When a Co interstitial in cubic O3Y2 is calculated with r2SCAN with HSE06 band edges (remark: a lower state may be missing; the carriers may be the host's own; a charge may not be stable; a further charge may be stable), the maximum stable charge state, q_max is 4 e.

We ran r2SCAN meta-GGA on a Pt interstitial in diamond (C) (in the lowest-energy configuration along its migration path) (remark: a rival form or path lies close; this method missed its lab check) and found that its lowest principal value of the force dipole tensor at defect charge q = 0 (positive when it dilates the crystal) is 52.1 eV, its intermediate principal elastic dipole component, charge 0 (sign convention: positive = expansive) is 60.1 eV and its maximum eigenvalue of the elastic dipole tensor Pij for q = 0 (positive = expansive) is 97.7 eV.

We ran r2SCAN meta-GGA on a C dopant on an As site adjacent to a H interstitial in aluminum arsenide AlAs (charge -2, C2v symmetry, local vibrational mode: the 13th highest of 14, mostly of atoms other than the defect's H and C, in a phonon gap) (remark: its lab check passed, but had no case like this) and found that its ¹²C→¹³C isotope shift of the harmonic frequency for the defect's C atom is -1.0 cm-1.

We ran PBEsol on rescaled r2SCAN geometries on (110) cleavage of vanadium nitride VN [Fm-3m, no. 225] (vanadium and nitrogen in the top layer of each fracture surface, split between planes spaced 1.45 Å apart) (remark: not checked against measurements; a lower magnetic state may have been missed; may be of another magnetic state; in r2SCAN the structure is unstable, or nearly so, even before it's strained; may depend on the slab's thickness) and found that its Griffith work of fracture after relaxation in a 1×1 in-plane cell (both fracture surfaces together) is 4.45 J/m^2.